Simulation summary

Ca2H3NO6 [P-62m] by MACE-MPA-0 (machine-learned potential) -> frequency of the lowest Γ-point optical mode (negative values denote imaginary frequencies) 39.60 cm⁻¹
ordered In0.5Ga0.5Te [P-6m2] by PBE+D3(BJ) -> formation enthalpy -0.27 eV/atom
ordered GaP0.4As0.6 [Imm2] by rSCAN -> effective mass of electrons 0.08 m_0
Hf2ZrSr3O9 [P4/mmm], -2.25% biaxial strain in (110), no Poisson relaxation by DFT (r2SCAN) -> average nearest-neighbor distance 2.188 Å, d_min(Sr–first shell) 2.848 Å, largest Sr–ligand distance in the first coordination shell 2.913 Å
lithium bismuthate (LiBiO3) [R3c] by MACE-MPA-0 (machine-learned potential) -> frequency of the lowest Γ-point optical mode (negative values denote imaginary frequencies) 114.4 cm⁻¹
CdZnO2 [Cm], P1 order with 54% unlike pairs by DFT (r2SCAN) -> formation enthalpy -1.38 eV/atom
ordered Hg0.5Zn0.5S0.75Se0.25 [P3m1] by DFT (PBEsol) -> stiffness matrix element C44 18.60 GPa, νH 0.352, longitudinal sound velocity vl (polycrystalline) 3.768 km/s, shear sound speed (polycrystalline) 1.801 km/s, Debye temperature from elastic constants 211.9 K
Hf2InLiO6 [Pmm2] by PW91 -> formation enthalpy -2.66 eV/atom
LiMg [P-6m2], +1.5% biaxial strain in the (10-10) plane, other dimensions held by DFT (PBE) -> frequency of the lowest Γ-point optical mode (negative values denote imaginary frequencies) 135.9 cm⁻¹
Y3ScO6 [R3] by SevenNet-l3i5 (machine-learned potential) -> volume 14.1 Å³ per atom
CdZnSe2 [P3m1] by PET-OMAD-S+D3(BJ) (machine-learned potential) -> Voigt–Reuss–Hill shear modulus 18.70 GPa, modulus of elasticity (Hill average) 50.83 GPa, stiffness matrix element C11 82.51 GPa, stiffness matrix element C12 48.12 GPa, stiffness matrix element C13 43.40 GPa, stiffness matrix element C33 107.5 GPa
ZrHfSeS3O2, 2D sheet, ε_biax = +2% in plane by HSEsol (remark: doubtful) -> valence band maximum below the vacuum level 6.15 eV
Pt2Ge [Pnma] by DFT (PBE) -> DOS near EF (about ±0.4 eV) 0.240 states/eV per atom
ZrSn2S3Se3, sheet, on the lattice of TiSn2S3Se3 by DFT (r2SCAN) -> average nearest-neighbor distance 2.580 Å, thickness d from the bottommost to the topmost atom 3.045 Å, average Zr-site bond length (3 nearest neighbors) 2.511 Å
TiSnSe4, sheet by DFT (PBEsol) -> a-axis length 3.581 Å, lattice constant b 6.529 Å, average nearest-neighbor distance 2.583 Å, thickness d from the bottommost to the topmost atom 3.151 Å
ZnPdSrGe2 [I-4m2], uniaxially strained by +3% along [100] by LDA (VWN) -> DOS near EF (about ±0.2 eV) 0.350 states/eV per atom